Calculated properties

bare C54-TiSi2(001), MoCl5 adsorbed on a full inhibitor layer of acetic acid (bound by AcOH → C2H3O2* + H*; 3.2 per nm²), less one molecule per cell,, 1.57 nm² cell, gas at 10 Pa; transition-state theory on optB88-vdW//r2SCAN+rVV10 (remark: not checked against measurements; the slab has a lower form; with estimated vibrations); common logarithm of the fraction of sites occupied by the intact molecule at equilibrium at 400 °C, disregarding reactions: 0.0
methylated amorphous SiO2 (a model of SiOCH), with 2.8 Si-CH3 and 1.4 OH per nm², bis(ethylbenzene)molybdenum adsorbed, 1.45 nm² cell, gas at 10 Pa; transition-state theory on optB88-vdW//r2SCAN+rVV10 (remark: not checked against measurements; one patch of a glass that a learned potential made; the slab may have a lower form); common logarithm of the fraction of sites occupied by the intact molecule at equilibrium at 250 °C, disregarding reactions: -4.8
bare Ru(0001), dicarbonyl(cyclopentadienyl)cobalt adsorbed on a full inhibitor layer of (dimethylamino)trimethylsilane (bound by SiMe3(NMe2) → SiC5H14N* + ½ H2; 1.9 per nm²), 1.57 nm² cell, gas at 10 Pa; transition-state theory on rev-vdW-DF2//r2SCAN+rVV10 (remark: not checked against measurements; it binds more strongly between the inhibitors; with estimated vibrations); common logarithm of the fraction of sites occupied by the intact molecule at equilibrium at 250 °C, disregarding reactions: -10.8
amorphous WO3 surface bearing 4.1 OH groups per square nanometer, a model of the native oxide on W metal, tetrakis(dimethylamido)hafnium adsorbed on a full inhibitor layer of bis(dimethylamino)dimethylsilane (bound by SiMe2(NMe2)2 + 2 H* → SiC4H13N* + C2H7N; 2.0 per nm²), supercell area 1.46 nm², p_gas = 10 Pa; transition-state theory on r2SCAN+rVV10 (remark: not checked against measurements; one patch of a glass that a learned potential made; other bonds change too; with estimated vibrations); common logarithm of the fraction of sites occupied by the intact molecule at equilibrium at 250 °C, disregarding reactions: -8.9
bare tungsten(110), bis(ethylbenzene)molybdenum adsorbed on a full inhibitor layer of butanethiol (bound by BuSH → C4H9* + S* + ½ H2; 2.7 per nm²), less one molecule per cell,, supercell area 1.48 nm², p_gas = 10 Pa; transition-state theory on optB88-vdW//r2SCAN+rVV10 (remark: not checked against measurements; a structure isn't fully relaxed; with estimated vibrations); common logarithm of the fraction of sites occupied by the intact molecule at equilibrium at 250 °C, disregarding reactions: -1.9
amorphous HfO2 with 6.7 OH per nm², methoxo(methyl)bis(methylcyclopentadienyl)hafnium adsorbed on a full inhibitor layer of aniline (bound by aniline + OH* → C6H6N* + H2O; 4.2 per nm²), 1.19 nm² cell, gas at 10 Pa; transition-state theory on HSE06-D3(BJ)//r2SCAN+rVV10 (remark: not checked against measurements; one patch of a glass that a learned potential made; with estimated vibrations); common logarithm of the fraction of sites occupied by the intact molecule at equilibrium at 250 °C, disregarding reactions: -7.5
amorphous TiO2 with 4.1×10¹⁴ OH/cm², tricarbonyl(trimethylenemethane)ruthenium adsorbed on a full inhibitor layer of 3-hexyne (bound by hexyne + H* → C6H11*; 2.7 per nm²), less one molecule per cell,, supercell area 1.46 nm², p_gas = 10 Pa; transition-state theory on ωB97M-V//r2SCAN+rVV10 (remark: not checked against measurements; one patch of a glass that a learned potential made; with estimated vibrations); common logarithm of the fraction of sites occupied by the intact molecule at equilibrium at 250 °C, disregarding reactions: -7.0
bare copper(111), HfI4 adsorbed, supercell area 0.88 nm², p_gas = 10 Pa; transition-state theory on optB88-vdW//r2SCAN+rVV10 (remark: not checked against measurements); common logarithm of the fraction of sites occupied by the intact molecule at equilibrium at 250 °C, disregarding reactions: 0.0
amorphous Si3N4 film surface with NH2 and NH site densities of 4.3 and 4.3 nm⁻², respectively, tricarbonyl(trimethylenemethane)ruthenium adsorbed on a full inhibitor layer of pivalic acid (bound by tBuCOOH + NH2* → C5H9O2* + NH3; 3.4 per nm²), less one molecule per cell,, supercell area 1.16 nm², p_gas = 10 Pa; transition-state theory on ωB97M-V//r2SCAN+rVV10 (remark: not checked against measurements; one patch of a glass that a learned potential made; the slab has a lower form; with estimated vibrations); common logarithm of the fraction of sites occupied by the intact molecule at equilibrium at 250 °C, disregarding reactions: -6.6
hydroxylated monoclinic ZrO2(-111) facet bearing 4.5 bridging OH groups per square nanometer, bis(2,4-dimethylpentadienyl)ruthenium adsorbed, supercell area 1.33 nm², p_gas = 10 Pa; transition-state theory on HSE06-D3(BJ)//r2SCAN+rVV10 (remark: not checked against measurements); common logarithm of the fraction of sites occupied by the intact molecule at equilibrium at 250 °C, disregarding reactions: -1.9
disordered RuO2 layer on Ru(0001), with 3.8 OH per nm² (a model of ruthenium's native oxide), acetic acid adsorbed, 1.57 nm² cell, gas at 10 Pa; transition-state theory on optB88-vdW//r2SCAN+rVV10 (remark: not checked against measurements; its electronic state is in doubt; one patch of a glass that a learned potential made); common logarithm of the fraction of sites occupied by the intact molecule at equilibrium at 250 °C, disregarding reactions: -1.0
Si(100)-(2×1) with one Si–OH and one Si–H per dimer and all Si–OH sites along the same edge of the row, bis(ethylcyclopentadienyl)ruthenium adsorbed on a full inhibitor layer of (dimethylamino)trimethylsilane (bound by SiMe3(NMe2) + H* → SiC3H9* + C2H7N; 3.4 per nm²), less one molecule per cell,, supercell area 1.18 nm², p_gas = 10 Pa; transition-state theory on r2SCAN+rVV10 (remark: not checked against measurements; with estimated vibrations); common logarithm of the fraction of sites occupied by the intact molecule at equilibrium at 250 °C, disregarding reactions: -6.2
clean p(2×2)-reconstructed Si0.5Ge0.5(100) surface with asymmetric dimers, SiHCl3 adsorbed, supercell area 1.22 nm², p_gas = 10 Pa; transition-state theory on HSE06-D3(BJ)//r2SCAN+rVV10 (remark: not checked against measurements; one random arrangement of the alloy); common logarithm of the fraction of sites occupied by the intact molecule at equilibrium at 250 °C, disregarding reactions: -6.2
TiN(111), with a full layer of O in the places of the next N, and H on one O in three, (dimethylamino)trimethylsilane adsorbed, 0.93 nm² cell, gas at 10 Pa; transition-state theory on r2SCAN+rVV10 (remark: not checked against measurements); common logarithm of the fraction of sites occupied by the intact molecule at equilibrium at 250 °C, disregarding reactions: -3.0
amorphous Al2O3 with 7.2×10¹⁴ OH/cm², tricarbonyl(trimethylenemethane)ruthenium adsorbed on a full inhibitor layer of bis(dimethylamino)dimethylsilane (bound by SiMe2(NMe2)2 + H* → SiC4H12N* + C2H7N; 1.8 per nm²), supercell area 1.11 nm², p_gas = 10 Pa; transition-state theory on optB88-vdW//r2SCAN+rVV10 (remark: not checked against measurements; one patch of a glass that a learned potential made; the slab has a lower form; with estimated vibrations); common logarithm of the fraction of sites occupied by the intact molecule at equilibrium at 250 °C, disregarding reactions: -7.5
bare Pt(111), tetrakis(dimethylamido)hafnium adsorbed, 1.07 nm² cell, gas at 10 Pa; transition-state theory on rev-vdW-DF2//r2SCAN+rVV10 (remark: this method missed its lab check on desorption; its electronic state is in doubt); common logarithm of the fraction of sites occupied by the intact molecule at equilibrium at 250 °C, disregarding reactions: 0.0
bare cobalt(0001), MoCl5 adsorbed on a full inhibitor layer of (dimethylamino)trimethylsilane (bound by SiMe3(NMe2) → SiC5H14N* + ½ H2; 2.0 per nm²), less one molecule per cell,, supercell area 1.47 nm², p_gas = 10 Pa; transition-state theory on optB88-vdW//r2SCAN+rVV10 (remark: not checked against measurements; with estimated vibrations); common logarithm of the fraction of sites occupied by the intact molecule at equilibrium at 400 °C, disregarding reactions: 0.0
bare molybdenum(110), tetrakis(dimethylamido)molybdenum adsorbed on a full inhibitor layer of aniline (bound by aniline → C6H6N* + ½ H2; 2.6 per nm²), less one molecule per cell,, supercell area 1.54 nm², p_gas = 10 Pa; transition-state theory on r2SCAN+rVV10 (remark: not checked against measurements; its electronic state is in doubt; with estimated vibrations); common logarithm of the fraction of sites occupied by the intact molecule at equilibrium at 250 °C, disregarding reactions: -5.8